According to PBEsol, Ca₂Sn₃O₈ (C2/m) (+2% uniaxial strain parallel to [010]) has an E_strain of 2.823 meV per atom and a uniaxial stress (+ tensile, − compressive) of 3.249 GPa.
According to PBEsol, ScGaAl₂N₄ (Pmm2) ((001) biaxial strain, ε_∥ = +4.5%, ε_⊥ = 0) has an E_strain of 51.21 meV per atom and a direction-averaged in-plane stress σ_ip (positive for tension) of 14.71 GPa.
According to SevenNet-0 (machine-learned potential), Mg₂HgZn₅Se₈ (P3m1) (+1.5% uniaxial strain parallel to [11-20]) has an E_strain of 0.849 meV per atom and a uniaxial stress (+ tensile, − compressive) of 0.720 GPa.
At the vdW-DF-C09 level, 15R-silicon carbide ((11-20) biaxial strain, ε = -0.8%) shows an E_strain of 2.302 meV per atom and a direction-averaged in-plane stress σ_ip (positive for tension) of -4.401 GPa.